Calculated properties

formula & system & theory & remark & result \\
\hline
H-covered InN(0001)-2×2 with N adatoms & reaction Al(CH3)3(g) + H* → Al(CH3)2* + CH4(g) (exchange with a surface group; the molecule's C atom bonds to the surface group's H atom, and the rest of the molecule stays on the surface) at a surface N adatom, 1.30 nm² cell & RPBE//r2SCAN+rVV10 & not checked against measurements & adsorption energy of the reactant before it reacts (negative values mean binding) -0.76 eV; E_rxn (separated products vs. separated reactants) -0.87 eV; energy of reaction from isolated reactants to adsorbed products, before any product desorbs -0.78 eV; energy cost of desorbing the gaseous product from the surface -0.09 eV \\
fluorine-terminated silicon (110) with one Si-F bond per top-layer atom & etch step F2(g) → F (on the site's own Si and its neighbour Si) + F (on the site's own Si), with the surface's Si-Si (the named bond) parted (the first reaction of F2 near the Si-Si chain bond of (*Si)(*SiF)SiF2; once the site has reacted with 1 F2), A_cell = 1.25 nm² & r2SCAN+rVV10 & not checked against measurements & ΔE_ads prior to reaction (< 0 when bound) -0.17 eV; ΔE_rxn from isolated reactants to product -7.20 eV \\
β-Si3N4(10-10) (NH2: 4.5 nm⁻², NH: 4.5 nm⁻²) & etch step (*N)SiF3 + H2O(g) → *NH + SiF3(OH)(g) (H2O breaking the last Si-N back bond; once the site has reacted with 2 HF; the site also has a dative bond to *NH2), A_cell = 1.32 nm² & HSE06-D3(BJ)//r2SCAN+rVV10 & not checked against measurements & ΔE_ads prior to reaction (< 0 when bound) -0.63 eV; energy of reaction for infinitely separated reactants and products 0.07 eV \\
otherwise H-covered Ge(110) & reaction Si(SiH3)4(g) → Si(SiH3)3* + SiH3* (dissociative adsorption) at two bonded surface atoms (bare Ge and bare Ge), 1.36 nm² cell & RPBE//r2SCAN+rVV10 & not checked against measurements & adsorption energy of the reactant before it reacts (negative values mean binding) 0.44 eV; energy of reaction, from isolated reactants to product 0.01 eV \\
(100)-oriented LiF surface & ligand transfer F* + AlCl2(CH3) → Cl* + AlFCl(CH3), which hands Cl to a top Li atom (originally bonded to 5 F), 1.18 nm² slab cell & HSE06-D3(BJ)//r2SCAN+rVV10 & not checked against measurements & ΔE_ads before reaction (negative if bound) -1.89 eV; reaction energy at infinite separation of both reactants and products -0.07 eV; energy of reaction from the isolated reactants to the adsorbed products, without desorption -1.90 eV; desorption energy of the gaseous reaction product 1.83 eV \\
amorphous HfF4 & ligand transfer F* + Zn(CH3)2 → CH3* + ZnF(CH3), which hands CH3 to a top Hf atom (originally bonded to 6 F), 1.39 nm² cell & r2SCAN+rVV10 & not checked against measurements; one site of one small amorphous model & ΔE_ads before reaction (negative if bound) -0.71 eV; reaction energy at infinite separation of both reactants and products 1.21 eV; energy of reaction from the isolated reactants to the adsorbed products, without desorption -0.71 eV; desorption energy of the gaseous reaction product 1.92 eV \\
SiO2(101) surface in the α-cristobalite phase with a silanol number of 4.9 OH/nm² (single silanols) & etch step (*O)3SiF + HF(g) → (*O)2SiF2 + *OH (HF breaking the Si-O back bond; biaxially strained by -4%), A_cell = 1.50 nm² & HSE06-D3(BJ)//r2SCAN+rVV10 & not checked against measurements & ΔE_ads prior to reaction (< 0 when bound) -0.64 eV; ΔE_rxn from isolated reactants to product 0.30 eV; reaction energy E_rxn of product formation at the best site located, referenced to infinitely separated reactants -0.36 eV \\
surface-fluorinated α-Al2O3(0001), 10.2 F nm⁻² & ligand transfer F* + BCl3 → Cl* + BFCl2, which hands Cl to a top Al atom (originally bonded to 2 O and 2 F; already with 2 Cl in place of as many F), 1.37 nm² slab cell & RPBE//r2SCAN+rVV10 & not checked against measurements; the starting surface has a lower form & ΔE_ads before reaction (negative if bound) 0.43 eV \\
five-coordinate site of GaF3(01-12) & ligand transfer F* + SiCl4 → Cl* + SiFCl3, which hands Cl to a top Ga atom (originally bonded to 5 F; already with 2 Cl in place of as many F), 2.01 nm² slab cell & rev-vdW-DF2//r2SCAN+rVV10 & not checked against measurements & ΔE_ads before reaction (negative if bound) -0.55 eV \\
H/GaN(0001), with the reaction site excluded from the H coverage & reaction H2O(g) + CH3* → OH* + CH4(g) (exchange with a surface group; the molecule's H atom bonds to the surface group's C atom, and the rest of the molecule stays on the surface) at a surface Ga atom, 0.75 ML H coverage, H on an adjacent Ga, 1.05 nm² surface cell & r2SCAN+rVV10 & not checked against measurements & adsorption energy of the reactant before it reacts (negative values mean binding) -1.41 eV; E_rxn (separated products vs. separated reactants) -0.64 eV; energy of reaction from isolated reactants to adsorbed products, before any product desorbs -1.02 eV; energy cost of desorbing the gaseous product from the surface 0.38 eV \\
4H-SiC(0001) fully terminated by H on the top-layer Si atoms, one per atom & reaction Si-H* + SiH3(NiPr2) → Si-SiH3* + HNiPr2 (ligand exchange on a hydrogen-ended surface), A_cell = 0.98 nm² & RPBE//r2SCAN+rVV10 & not checked against measurements; on the hexagonally stacked one of this polytype's two terraces & ΔE_ads of the pre-reaction complex (negative when bound) 0.25 eV; energy of reaction ΔEr (reactants and products both separated) 0.37 eV; E(adsorbed products before desorption) − E(separated reactants) 0.69 eV; ΔE for desorption of the volatile product -0.32 eV \\
bare InAs(110) & etch step CH3Cl(g) → CH3 (on 1 As) + Cl (on 1 In) (CH3Cl breaking its C-Cl bond), 1.57 nm² cell & r2SCAN+rVV10 & not checked against measurements & ΔE_ads prior to reaction (< 0 when bound) -0.54 eV; ΔE_rxn from isolated reactants to product -1.47 eV \\
amorphous InGaZnO4 with 6.9 OH per nm² & reaction O-Hf(C5H5)(NMe2)2* + H2O → O-Hf(C5H5)(NMe2)(OH)* + HNMe2 (co-reactant's ligand exchange; following O-H* + HfCp(NMe2)3 → O-Hf(C5H5)(NMe2)2* + HNMe2; the grafted Hf is bonded to two O of the surface), 1.16 nm² cell & HSE06-D3(BJ)//r2SCAN+rVV10 & not checked against measurements; one patch of a glass that a learned potential made & adsorption energy of the reactant before it reacts (negative values mean binding) -0.92 eV; E_rxn (separated products vs. separated reactants) 0.49 eV; reaction energy from separated reactants to separated products, best site found -0.49 eV; energy of reaction from isolated reactants to adsorbed products, before any product desorbs -1.22 eV; energy cost of desorbing the gaseous product from the surface 1.71 eV \\
α-AlF3(01-12) at its sixfold site & ligand transfer F* + HBr → Br* + HF, which hands Br to a top Al atom (originally bonded to 6 F), 1.92 nm² cell & r2SCAN+rVV10 & not checked against measurements & ΔE_ads before reaction (negative if bound) -1.01 eV; reaction energy at infinite separation of both reactants and products 0.38 eV; energy of reaction from the isolated reactants to the adsorbed products, without desorption -1.21 eV; desorption energy of the gaseous reaction product 1.59 eV \\
monolayer MoS2 with one in 16 top-layer S atoms missing & etch step SF4(g) → F (on 3 Mo) + SF3 (near the surface, with no covalent bond to it) (SF4 breaking its S-F bond), A_cell = 1.40 nm² & HSE06-D3(BJ)//r2SCAN+rVV10 & not checked against measurements & ΔE_ads prior to reaction (< 0 when bound) -0.38 eV \\
bare Cu2O(111) & reaction TiCl4 → TiCl3* + Cl* (dissociative adsorption), A_cell = 1.24 nm² & HSE06-D3(BJ)//r2SCAN+rVV10 & not checked against measurements; includes a rearrangement of the surface; other bonds change too & ΔE_ads of the pre-reaction complex (negative when bound) -3.49 eV \\
bare amorphous HfO2 & etch step *HfF + HF(g) → *HfF-F + H (on 1 O), where F is shared with Hf (HF splitting its H-F bond; once the site has reacted with 1 HF), 1.19 nm² cell & HSE06-D3(BJ)//r2SCAN+rVV10 & not checked against measurements; one patch of a glass that a learned potential made & ΔE_ads before reaction (negative if bound) -0.52 eV; reaction energy referenced to the separated reactants -0.37 eV \\
chlorine-covered germanium (001) 2×1 surface & reaction H(g) + Cl* → HCl(g) (abstraction by a radical) at a surface Sn atom next to Ge, in-plane supercell area 2.56 nm² & HSE06-D3(BJ)//r2SCAN+rVV10 with a ωB97M-V cluster correction & not checked against measurements & adsorption energy of the reactant before it reacts (negative values mean binding) 0.00 eV; E_rxn (separated products vs. separated reactants) -1.12 eV; energy of reaction from isolated reactants to adsorbed products, before any product desorbs -1.40 eV; energy cost of desorbing the gaseous product from the surface 0.28 eV \\
(100)-oriented β-ZrF4 surface & ligand transfer F* + TiCl4 → Cl* + TiFCl3, which hands Cl to a top Zr atom (originally bonded to 6 F; already with 2 Cl in place of as many F), 1.54 nm² slab cell & r2SCAN+rVV10 & not checked against measurements & ΔE_ads before reaction (negative if bound) -0.85 eV \\
C(111):H diamond surface, one H per top C atom & etch step (*C)2CH2 + H(g) → (*C)CH3 + *C• (H• breaking the C-C back bond; once the site has reacted with 1 H2), 0.88 nm² slab cell & ωB97M-V//r2SCAN+rVV10 with a CCSD(T) cluster correction & not checked against measurements & ΔE_ads before reaction (negative if bound) 0.07 eV \\
(110)-oriented ZnF2 surface & ligand transfer F* + SnCl4 → Cl* + SnFCl3, which hands Cl to a top Zn atom (originally bonded to 5 F), 1.65 nm² slab cell & r2SCAN+rVV10 & not checked against measurements & ΔE_ads before reaction (negative if bound) -1.48 eV; energy of reaction from the isolated reactants to the adsorbed products, without desorption -1.90 eV; ΔE_rxn (separated reactants → separated products, lowest-energy surface configuration found) 0.07 eV \\
InF3(01-12) & ligand transfer F* + HI → I* + HF, which hands I to a top In atom (originally bonded to 6 F), 1.17 nm² cell & HSE06-D3(BJ)//r2SCAN+rVV10 & not checked against measurements & ΔE_ads before reaction (negative if bound) -0.40 eV; reaction energy at infinite separation of both reactants and products -0.82 eV; energy of reaction from the isolated reactants to the adsorbed products, without desorption -1.23 eV; desorption energy of the gaseous reaction product 0.41 eV \\
(0001)-oriented LaF3 surface & ligand transfer F* + MoO2Cl2 → Cl* + MoO2FCl, which hands Cl to a top La atom (originally bonded to 9 F), 1.33 nm² slab cell & r2SCAN+rVV10 & not checked against measurements & ΔE_ads before reaction (negative if bound) -1.39 eV \\
bare GaAs(110) & reaction AsH3(g) → AsH2* + H* (dissociative adsorption; AsH2 goes to the Al atom and H to the As atom) at two bonded surface atoms (bare Al and bare As), in-plane supercell area 1.35 nm² & RPBE//r2SCAN+rVV10 & not checked against measurements & adsorption energy of the reactant before it reacts (negative values mean binding) -0.21 eV; energy of reaction, from isolated reactants to product 0.24 eV; E_rxn at the most stable site found (product vs. separated reactants) -0.32 eV \\